Calculated properties

| Crystal | System | Method | Remark | E_vac − E_CBM [eV] |
|---|---|---|---|---|
| GaAlN2 | (010) slab, about 8 Å thick | TASK | - | 1.37 |
| Ga2SeS | I substituting for Se in a sheet, 1 in 8 | DFT-LDA | doubtful | 4.34 |